Computed values

We ran r2SCAN on ScRh3Si2 (Imma) and found that its compression modulus is 179 GPa.
When Cu₂Mg₂Sb₄Sr₃ (P3̄m1, No. 164) is calculated with r2SCAN+rVV10, the compression modulus is 49 GPa.
When CoFe₄Ge₂ (R3̄m, No. 166) is calculated with r2SCAN, the compression modulus is 141 GPa.
When Ni2FeO2(BO3) (Pbam) is calculated with r2SCAN+U, the compression modulus is 191 GPa.
When CuMn₂Zn₆ (P6/mmm, No. 191) is calculated with r2SCAN, the compression modulus is 101 GPa.
When Co₃MnScZr (R3m, No. 160) is calculated with r2SCAN, the compression modulus is 132 GPa.
We ran r2SCAN on AlLa₆Mg₅ (Cmmm, No. 65) and found that its compression modulus is 36 GPa.
When LaNiSb (P6₃/mmc, No. 194) is calculated with r2SCAN, the compression modulus is 88 GPa.